## a 5-atom Mg cluster on Si(100)-(2×1), with one H on each dimer atom, lowest form found, unreacted with the surface
GGA-PBEsol results
remark: the same calculation in r2SCAN+rVV10 missed its lab check; a lower flat form between the capping groups may have been missed; the intact adatom is only metastable; a larger cell may hold a lower, longer shape; rests on an intact structure that is metastable against reacting with the surface; a cluster changed between flat and heaped in this method; the flat form isn't level
binding energy per atom relative to isolated adatoms (positive = bound): 0.27 eV
single-atom removal energy, referenced to an isolated adatom on the surface: 0.11 eV

## Rh_5 cluster on the clean RuAl(110) surface, most stable configuration found, no reaction with the surface
r2SCAN+rVV10 results
remark: this method missed its lab check; a larger cell may hold a lower, longer shape; the program warned about an electronic state; the slab's magnetism may be an artefact
binding energy per atom relative to isolated adatoms (positive = bound): 0.28 eV
single-atom removal energy, referenced to an isolated adatom on the surface: 0.50 eV

## Mg_6 on β-Si3N4(10-10) (4.5 NH2 nm⁻² and 4.5 NH nm⁻²), most stable configuration found, no reaction with the surface
GGA-PBEsol results
remark: the same calculation in r2SCAN+rVV10 missed its lab check
binding energy per atom relative to isolated adatoms (positive = bound): 0.57 eV
single-atom removal energy, referenced to an isolated adatom on the surface: 0.59 eV
E/atom above the bulk metal: 0.89 eV
cluster binding energy per atom with respect to atoms in vacuum (> 0 if bound): 0.82 eV
fragmentation energy into adsorbed clusters of 4 and 2 atoms: 0.92 eV
fragmentation energy into adsorbed clusters of 3 and 3 atoms: 1.13 eV

## rhenium cluster containing 6 atoms, supported on cobalt(0001), most stable configuration found, no reaction with the surface
RPBE results
remark: the same calculation in r2SCAN+rVV10 missed its lab check; a larger cell may hold a lower, longer shape
binding energy per atom relative to isolated adatoms (positive = bound): 1.61 eV
single-atom removal energy, referenced to an isolated adatom on the surface: 2.25 eV
E/atom above the bulk metal: 1.60 eV
cluster binding energy per atom with respect to atoms in vacuum (> 0 if bound): 5.44 eV
fragmentation energy into adsorbed clusters of 4 and 2 atoms: 2.36 eV
fragmentation energy into adsorbed clusters of 3 and 3 atoms: 2.39 eV

## W_3 cluster on the clean InP(110) surface, lowest-energy isomer located, incl. any surface reaction
GGA-PBEsol results
remark: the same calculation in r2SCAN+rVV10 missed its lab check; an atom lies within the surface; may include a change of the surface itself; the lowest form lies wholly beneath the top layer; it reacts with the surface, and a lower structure may well be missing
binding energy per atom relative to isolated adatoms (positive = bound): 0.91 eV

## a 3-atom Mn cluster on Mo(110), with half a layer of O in threefold hollows (2×1), lowest form found, including any reaction with the surface
RPBE results
remark: the same calculation in r2SCAN+rVV10 missed its lab check; it reacts with the surface, and a lower structure may well be missing
binding energy per atom relative to isolated adatoms (positive = bound): 0.76 eV
cluster binding energy per atom with respect to atoms in vacuum (> 0 if bound): 2.81 eV

## Mg_3 cluster on the clean TaC(100) surface, most stable configuration found, no reaction with the surface
RPBE results
remark: the same calculation in r2SCAN+rVV10 missed its lab check
binding energy per atom relative to isolated adatoms (positive = bound): 0.46 eV
single-atom removal energy, referenced to an isolated adatom on the surface: 0.75 eV
E/atom above the bulk metal: 0.21 eV
cluster binding energy per atom with respect to atoms in vacuum (> 0 if bound): 1.12 eV

## 4-atom iron cluster adsorbed on the α-cristobalite SiO2(101) surface bearing 2.4 trimethylsiloxy and 2.4 OH groups per nm², most stable configuration found, no reaction with the surface
r2SCAN+rVV10 results
remark: this method missed its lab check; may include a change of the surface itself; an atom lies within the surface; rests on an intact structure that is metastable against reacting with the surface
binding energy per atom relative to isolated adatoms (positive = bound): 1.56 eV
single-atom removal energy, referenced to an isolated adatom on the surface: 2.80 eV
E/atom above the bulk metal: 2.58 eV
cluster binding energy per atom with respect to atoms in vacuum (> 0 if bound): 2.30 eV
fragmentation energy into adsorbed clusters of 2 and 2 atoms: 3.52 eV

## cluster of 4 Fe atoms on a MoTe2 monolayer, most stable configuration found, no reaction with the surface
r2SCAN+rVV10 results
remark: this method missed its lab check; an atom lies within the surface; includes the cost of raising sunken adatoms to the surface; rests on an intact structure that is metastable against reacting with the surface
binding energy per atom relative to isolated adatoms (positive = bound): -0.95 eV
single-atom removal energy, referenced to an isolated adatom on the surface: -1.20 eV

## a 5-atom Co cluster on bare AlN(10-10), lowest form found, unreacted with the surface
GGA-PBEsol results
remark: the same calculation in r2SCAN+rVV10 missed its lab check
binding energy per atom relative to isolated adatoms (positive = bound): 0.96 eV
single-atom removal energy, referenced to an isolated adatom on the surface: 1.74 eV
E/atom above the bulk metal: 1.54 eV
cluster binding energy per atom with respect to atoms in vacuum (> 0 if bound): 4.28 eV
fragmentation energy into adsorbed clusters of 3 and 2 atoms: 1.72 eV

## 3-atom Ni cluster on bare distorted cubic TaN(100), most stable configuration found, no reaction with the surface
r2SCAN+rVV10 results
remark: this method missed its lab check; the slab's magnetism may be an artefact; a soft, vacancy-free slab, unlike the real crystal
binding energy per atom relative to isolated adatoms (positive = bound): 0.44 eV
single-atom removal energy, referenced to an isolated adatom on the surface: 0.57 eV

## 5-atom Fe nanocluster on a single-layer 1T-HfS2 nanosheet, most stable configuration found, no reaction with the surface
GGA-PBEsol results
remark: the same calculation in r2SCAN+rVV10 missed its lab check; a cluster reacted with the surface in this method; the flat form isn't level
binding energy per atom relative to isolated adatoms (positive = bound): -0.39 eV
single-atom removal energy, referenced to an isolated adatom on the surface: -0.92 eV
E/atom above the bulk metal: 1.37 eV
cluster binding energy per atom with respect to atoms in vacuum (> 0 if bound): 4.28 eV

## Fe_4 cluster on the clean NiAl(110) surface, most stable configuration found, no reaction with the surface
RPBE results
remark: the same calculation in r2SCAN+rVV10 missed its lab check
binding energy per atom relative to isolated adatoms (positive = bound): 0.39 eV
single-atom removal energy, referenced to an isolated adatom on the surface: 0.54 eV
E/atom above the bulk metal: 1.00 eV
cluster binding energy per atom with respect to atoms in vacuum (> 0 if bound): 3.27 eV
fragmentation energy into adsorbed clusters of 2 and 2 atoms: 1.32 eV

## a 2-atom Mo cluster on bare monoclinic WO3(001), lowest form found, unreacted with the surface
GGA-PBEsol results
remark: the same calculation in r2SCAN+rVV10 missed its lab check; an atom lies within the surface; may include a change of the surface itself; rests on an intact structure that is metastable against reacting with the surface
binding energy per atom relative to isolated adatoms (positive = bound): -0.55 eV
single-atom removal energy, referenced to an isolated adatom on the surface: -1.09 eV

## Mn_4 cluster on the clean GaN(10-10) surface, most stable configuration found, no reaction with the surface
r2SCAN+rVV10 results
remark: this method missed its lab check; the intact adatom is only metastable; a much lower form may have been missed; the flat form isn't level
binding energy per atom relative to isolated adatoms (positive = bound): 0.25 eV
single-atom removal energy, referenced to an isolated adatom on the surface: 0.72 eV

## adsorbed 5-atom Mo cluster on hydroxylated monoclinic-phase HfO2(-111) carrying 2.3 terminal and 2.3 bridging OH per nm², most stable configuration found, no reaction with the surface
GGA-PBEsol results
remark: the same calculation in r2SCAN+rVV10 missed its lab check; the intact adatom is only metastable; rests on an intact structure that is metastable against reacting with the surface; a cluster reacted with the surface in this method; the flat form isn't level
binding energy per atom relative to isolated adatoms (positive = bound): 2.46 eV
single-atom removal energy, referenced to an isolated adatom on the surface: 2.98 eV

## a 6-atom Ir cluster on fluorinated α-Al2O3(0001), with 15.3 bridging F per nm², lowest form found, unreacted with the surface
r2SCAN+rVV10 results
remark: this method missed its lab check
binding energy per atom relative to isolated adatoms (positive = bound): 3.83 eV
single-atom removal energy, referenced to an isolated adatom on the surface: 5.49 eV
E/atom above the bulk metal: 3.49 eV
cluster binding energy per atom with respect to atoms in vacuum (> 0 if bound): 4.09 eV
fragmentation energy into adsorbed clusters of 4 and 2 atoms: 5.90 eV
fragmentation energy into adsorbed clusters of 3 and 3 atoms: 7.13 eV

## a 5-atom Rh cluster on bare wurtzite ZnO(10-10), lowest form found, unreacted with the surface
r2SCAN+rVV10 results
remark: this method missed its lab check; the intact adatom is only metastable
binding energy per atom relative to isolated adatoms (positive = bound): 1.45 eV
single-atom removal energy, referenced to an isolated adatom on the surface: 2.15 eV

## a 2-atom Ag cluster on monolayer MoSe2, lowest form found, unreacted with the surface
HSE06+D3(BJ)//r2SCAN+rVV10 results
remark: the same calculation in r2SCAN+rVV10 missed its lab check
binding energy per atom relative to isolated adatoms (positive = bound): 0.49 eV
single-atom removal energy, referenced to an isolated adatom on the surface: 0.98 eV
cluster binding energy per atom with respect to atoms in vacuum (> 0 if bound): 1.36 eV

## cluster of 2 Mn atoms on a MoS2 monolayer, most stable configuration found, no reaction with the surface
rev-vdW-DF2 results
remark: the same calculation in r2SCAN+rVV10 missed its lab check; rests on an intact structure that is metastable against reacting with the surface
binding energy per atom relative to isolated adatoms (positive = bound): 0.36 eV
single-atom removal energy, referenced to an isolated adatom on the surface: 0.72 eV

## magnesium cluster containing 5 atoms, supported on silver(111), most stable configuration found, no reaction with the surface
RPBE results
remark: the same calculation in r2SCAN+rVV10 missed its lab check
binding energy per atom relative to isolated adatoms (positive = bound): 0.22 eV
single-atom removal energy, referenced to an isolated adatom on the surface: 0.40 eV
E/atom above the bulk metal: 0.22 eV
cluster binding energy per atom with respect to atoms in vacuum (> 0 if bound): 1.12 eV
fragmentation energy into adsorbed clusters of 3 and 2 atoms: 0.47 eV

## a 3-atom Sn cluster on TiN(111), with a full layer of O in the places of the next N, lowest form found, unreacted with the surface
RPBE results
remark: the same calculation in r2SCAN+rVV10 missed its lab check; an idealized termination
binding energy per atom relative to isolated adatoms (positive = bound): -0.32 eV
cluster binding energy per atom with respect to atoms in vacuum (> 0 if bound): 2.04 eV

## bismuth cluster (n = 2) on a bare WC(0001) substrate with an tungsten-terminated surface, most stable configuration found, no reaction with the surface
r2SCAN+rVV10 results
remark: this method missed its lab check
binding energy per atom relative to isolated adatoms (positive = bound): -0.05 eV
single-atom removal energy, referenced to an isolated adatom on the surface: -0.09 eV
cluster binding energy per atom with respect to atoms in vacuum (> 0 if bound): 4.14 eV

## a 2-atom Sb cluster on Rh(111), lowest form found, unreacted with the surface
RPBE results
remark: the same calculation in r2SCAN+rVV10 missed its lab check
binding energy per atom relative to isolated adatoms (positive = bound): -0.01 eV
single-atom removal energy, referenced to an isolated adatom on the surface: -0.02 eV
cluster binding energy per atom with respect to atoms in vacuum (> 0 if bound): 3.97 eV

## Al_6 cluster on the clean TiC(100) surface, most stable configuration found, no reaction with the surface
RPBE results
remark: the same calculation in r2SCAN+rVV10 missed its lab check; a much lower form may have been missed
binding energy per atom relative to isolated adatoms (positive = bound): 0.88 eV
E/atom above the bulk metal: 0.01 eV
cluster binding energy per atom with respect to atoms in vacuum (> 0 if bound): 3.15 eV
fragmentation energy into adsorbed clusters of 4 and 2 atoms: 1.85 eV
fragmentation energy into adsorbed clusters of 3 and 3 atoms: 2.84 eV

## zinc cluster containing 6 atoms, supported on copper(100), most stable configuration found, no reaction with the surface
r2SCAN+rVV10 results
remark: this method missed its lab check; a larger cell may hold a lower, longer shape
binding energy per atom relative to isolated adatoms (positive = bound): 0.15 eV
single-atom removal energy, referenced to an isolated adatom on the surface: 0.22 eV
E/atom above the bulk metal: -0.19 eV
cluster binding energy per atom with respect to atoms in vacuum (> 0 if bound): 1.87 eV
fragmentation energy into adsorbed clusters of 4 and 2 atoms: 0.26 eV
fragmentation energy into adsorbed clusters of 3 and 3 atoms: 0.22 eV

## 6-atom Bi cluster on the clean buckled-dimer Ge(100)-p(2×2) surface, most stable configuration found, no reaction with the surface
r2SCAN+rVV10 results
remark: this method missed its lab check; may include a change of the surface itself
binding energy per atom relative to isolated adatoms (positive = bound): 0.63 eV
single-atom removal energy, referenced to an isolated adatom on the surface: 1.30 eV

## a 5-atom Pt cluster on monolayer 1T-PtSe2, lowest form found, unreacted with the surface
r2SCAN+rVV10 results
remark: this method missed its lab check; rests on an intact structure that is metastable against reacting with the surface
binding energy per atom relative to isolated adatoms (positive = bound): 1.08 eV
single-atom removal energy, referenced to an isolated adatom on the surface: 1.52 eV
E/atom above the bulk metal: 1.91 eV
cluster binding energy per atom with respect to atoms in vacuum (> 0 if bound): 4.20 eV
fragmentation energy into adsorbed clusters of 3 and 2 atoms: 2.66 eV

## Re_3/h-BN monolayer, most stable configuration found, no reaction with the surface
r2SCAN+rVV10 results
remark: this method missed its lab check
binding energy per atom relative to isolated adatoms (positive = bound): 2.51 eV
single-atom removal energy, referenced to an isolated adatom on the surface: 3.86 eV
E/atom above the bulk metal: 5.23 eV
cluster binding energy per atom with respect to atoms in vacuum (> 0 if bound): 2.73 eV

## tantalum cluster containing 3 atoms, supported on platinum(111), most stable configuration found, no reaction with the surface
GGA-PBEsol results
remark: the same calculation in r2SCAN+rVV10 missed its lab check; rests on an intact structure that is metastable against reacting with the surface
binding energy per atom relative to isolated adatoms (positive = bound): -0.45 eV
single-atom removal energy, referenced to an isolated adatom on the surface: -0.50 eV
E/atom above the bulk metal: 0.66 eV
cluster binding energy per atom with respect to atoms in vacuum (> 0 if bound): 8.27 eV

## manganese cluster containing 3 atoms, supported on aluminum(111), most stable configuration found, no reaction with the surface
r2SCAN+rVV10 results
remark: this method missed its lab check
binding energy per atom relative to isolated adatoms (positive = bound): 0.43 eV
cluster binding energy per atom with respect to atoms in vacuum (> 0 if bound): 2.57 eV